Simulation summary

Compound	Symmetry	Case	Method	Remark	Result
decomposition of adsorbed SiH₄ to adsorbed SiH₃ and adsorbed H on silicon-terminated Mo₃Si(110) with 17.7 preadsorbed silicon atoms per square nanometer	-	slab cell with a surface area of 1.35 nm²	r2SCAN+rVV10//rev-vdW-DF2	the same calculation in rev-vdW-DF2 missed its lab check on clean surfaces' barriers; the saddle has no imaginary mode on a rigid slab; the search may have missed a lower arrangement of the layer; it binds differently on the clean surface	ΔE_a,app (covered − clean), with gas-phase reference states 1.76 eV
Al₂O₃/Ge(001)	-	O vacancy (charge 0; 3.5 Å into the amorphous Al2O3 from the interface; nearest its centre are Al at 1.5 Å, Al at 1.7 Å and Al at 2.3 Å) in a stack	PBEsol on HSE06 geometries	atoms' shifts narrowly missed their lab check; one small model of the interface	change in initial-state O 1s binding energy caused by the defect at one atom 2.7 Å from its centre 0.09 eV; change in O 1s binding energy on introducing the defect (initial-state model, 2-atom average at 2.8 Å from the defect centre) 0.05 eV; change in initial-state O 1s binding energy caused by the defect at one atom 2.9 Å from its centre -0.61 eV; change in initial-state Al 2p binding energy caused by the defect at one atom 3.0 Å from its centre 0.24 eV; change in initial-state O 1s binding energy caused by the defect at one atom 3.1 Å from its centre -0.13 eV; change in initial-state O 1s binding energy caused by the defect at one atom 3.2 Å from its centre -0.07 eV
amorphous In-Zn oxide (In:Zn = 5:1)	-	O atom (bonded to 2 In and 1 Zn; to 3 In and 1 Zn without the defect; 3.43 Å from the defect) at an O vacancy holding one H (charge -1; as H on metal; the missing O was bonded to 4 In; nearest metals In at 2.0 Å, In at 2.2 Å, In at 2.3 Å, In at 2.4 Å and Zn at 3.3 Å)	r2SCAN meta-GGA	such values missed their lab check; a learned potential made the glass; it may ionize in a larger cell; metals trap two of the electrons, and in HSE06 such forms are almost never as stable as charge +1	C_Q (e²qQ/h) of ¹⁷O 4.27 MHz; η (EFG) 0.61
6L WS₂ stack with AbA BcB CaC BcB AbA BcB stacking	-	site order: bottom to top, uppercase = anion	HSE06 on r2SCAN+rVV10 geometries	not checked against measurements	site-averaged electrostatic potential difference φ_2 − φ_1 (layers indexed bottom to top) -41.6 mV; site-averaged electrostatic potential difference φ_3 − φ_2 (layers indexed bottom to top) -48.7 mV; site-averaged electrostatic potential difference φ_4 − φ_3 (layers indexed bottom to top) 49.1 mV; site-averaged electrostatic potential difference φ_5 − φ_4 (layers indexed bottom to top) 49.0 mV; site-averaged electrostatic potential difference φ_6 − φ_5 (layers indexed bottom to top) -54.1 mV
Si-O hydrolysis in Si(NH₂)(OH)₂-OSiH₃ (SiON cluster model, aqueous, H₃PO₄-assisted)	-	3 additional explicit water molecules, 1 M etchant, associative mechanism	LC-ωPBE-D3(BJ)/SMD//B3LYP-D4	this method missed its lab check; probably overstates the barrier, as another protonated group would leave first; rough, as its top isn't a saddle	largest free energy barrier at 25 °C measured from the reactants or any preceding on- or off-pathway minimum 57.7 kJ/mol; log10 of the reaction rate per bond in 1/s from the Eyring equation at 25 °C with 1 M etchant 2.7
low quartz (silica)	-	P-C pair (P_Si–C_O), total spin moment of 1 μB in the 0 charge state and 0 μB in the -1 charge state	HSE06 hybrid DFT	such values missed their lab check	ΔE_rel at q = 0, initial geometry q = -1 1.24 eV; mean number of phonons emitted (Huang–Rhys factor) on relaxing in charge state 0 from the charge -1 geometry 22; effective mode energy in charge state 0, one-dimensional 0/-1 configuration coordinate 46 meV; ΔE_rel at q = -1, initial geometry q = 0 1.24 eV; mean number of phonons emitted (Huang–Rhys factor) on relaxing in charge state -1 from the charge 0 geometry 22; effective mode energy in charge state -1, one-dimensional 0/-1 configuration coordinate 47 meV
hydroxylated MgO(111), with 13.1 bridging OH per nm²	-	Br atom (no bond to the surface; accepting 3 H bonds from O) of reacted HBr (split into Br (with no bond to the surface) and H (on O)), coverage 1.09 per nm²	HSE06 ΔSCF on r2SCAN+rVV10 geometries	its lab check passed, but had no case like this; other products may be lower	Br 3d5/2 BE (vs. E_vac of the adsorbate-free surface, one-point calibration to experiment) 70.69 eV
molybdenum phosphide (MoP)	P6̄m2, No. 187	solute Os atoms, chemical potentials bounded by the elemental phases or spontaneous vacancy formation, competing compounds not considered	PBEsol on r2SCAN geometries	the same calculation in r2SCAN missed its lab check; this route is in doubt	equilibrium activation energy for diffusion by the Mo vacancy mechanism, relative to its most stable site (Mo-rich limit) 6.32 eV; equilibrium activation energy for diffusion by the P vacancy mechanism, relative to its most stable site (Mo-rich limit) 5.09 eV; equilibrium activation energy for diffusion by the Mo vacancy mechanism, relative to its most stable site (P-rich limit) 4.79 eV; equilibrium activation energy for diffusion by the P vacancy mechanism, relative to its most stable site (P-rich limit) 9.67 eV
amorphous oxide with a metal composition of In:Ga:Zn = 10:1:1	-	O atom (bonded to 3 In; 3.05 Å from the defect) at an O vacancy holding one H (charge -1; as H on metal; the missing O was bonded to 3 In and 1 Ga; nearest metals In at 1.8 Å, Ga at 1.9 Å, In at 2.4 Å, In at 2.8 Å and In at 3.4 Å)	r2SCAN meta-GGA	not checked against measurements; a learned potential made the glass; it may ionize in a larger cell; metals trap two of the electrons, and in HSE06 such forms are almost never as stable as charge +1; without the cell's charged background, about 0.2 eV higher per unit of positive charge; with the core hole its sign may differ	initial-state chemical shift of the O 1s binding energy from its mean in the defect-free film 0.09 eV; initial-state oxygen 1s core-electron binding energy minus that of the same atom without the defect 0.00 eV
4H-silicon carbide	-	P-B pair (P_Si–B_C), 4H polytype, charge +1, spin 1/2, on the quasi-cubic site of C and the quasi-cubic site of Si, about C1 symmetry, nucleus: Si with 3 C at 1.87 to 1.90 Å and 1 B at 2.02 Å, 2.02 Å from the atom with the most spin	PBEsol on HSE06 geometries	the isotropic part lacks core polarization	²⁹Si isotropic hyperfine coupling constant -8.53 MHz; ²⁹Si dipolar hyperfine coupling T (A∥ = a_iso + 2T) -10.1 MHz
amorphous gallium zinc oxide with an atomic Ga:Zn ratio of 2:1	-	Ga atom (bonded to 4 O at 1.80 to 1.87 Å), pristine structure from quench run 4	HSE06 on r2SCAN geometries	such values missed their lab check; a learned potential made the glass	C_Q(⁷¹Ga) 14.0 MHz
amorphous gallium zinc oxide with an atomic Ga:Zn ratio of 1:1	-	O atom (bonded to 2 Ga and 1 Zn at 1.87 to 2.02 Å), pristine structure from quench run 6	r2SCAN meta-GGA	such values missed their lab check; a learned potential made the glass	C_Q (e²qQ/h) of ¹⁷O 5.58 MHz; η (EFG) 0.36